With r²SCAN, we obtain for K2Ba2Te2O9 (space group P63/mmc) a G-modulus of 35 GPa and a Young's modulus of elasticity of 90 GPa.

Calculations on SrAg2GeSe4 (space group I222) with r²SCAN+rVV10 yield a G-modulus of 16 GPa and a Young's modulus of elasticity of 43 GPa.

Calculations on Zn8PdSc15O32 (space group C2/m) with r²SCAN yield a G-modulus of 76 GPa and a Young's modulus of elasticity of 197 GPa.

With r²SCAN, we obtain for NaHgAsO4 (space group Cmcm) a G-modulus of 17 GPa and a Young's modulus of elasticity of 47 GPa.